Computed values

We ran r2SCAN meta-GGA on InTe2 (indium telluride) in P-3m1, No. 164 and found that its θD from the mean sound velocity is 152.3 K.

We ran DFT-LDA on the Hf-Ir compound HfIr in P4/mmm, No. 123 and found that its θD from the mean sound velocity is 256.3 K.

We ran DFT (PBEsol) on CdFe2O4 (cadmium iron oxide) in Imma, No. 74 and found that its θD from the mean sound velocity is 440.1 K.

We ran HSE06 hybrid DFT on PNO in Cc, No. 9 and found that its θD from the mean sound velocity is 656.7 K.

We ran r2SCAN meta-GGA on ZnTe in R3m and found that its θD from the mean sound velocity is 229.0 K. Measurements on ZnTe (F-43m) find a Debye temperature of 223 K.

When the Tl-Na-Bi compound TlNa2Bi in Pmmn, No. 59 is calculated with SG4, the θD from the mean sound velocity is 171.6 K.

When KTlBr2 (potassium thallium bromide) in R-3m, No. 166 is calculated with r2SCAN meta-GGA, the θD from the mean sound velocity is 129.3 K.

We ran HSE06 hybrid DFT on the Th-Bi compound ThBi in P63/mmc, No. 194 and found that its θD from the mean sound velocity is 171.2 K.

We ran DFT (PBEsol) on the Au-Ag-In compound Au3Ag4In2 in C2/m, No. 12 and found that its θD from the mean sound velocity is 185.4 K.

We ran PET-OMAD-S (machine-learned potential) on In2GaPAs2 in Pm and found that its θD from the mean sound velocity is 265.9 K.

When Ag2CaBr4 (silver calcium bromide) in C2/m, No. 12 is calculated with GFN1-xTB (tight binding), the θD from the mean sound velocity is 157.4 K.

We ran PET-OMAD-S (machine-learned potential) on AlGaBAs3 in Cm, No. 8 and found that its θD from the mean sound velocity is 394.6 K.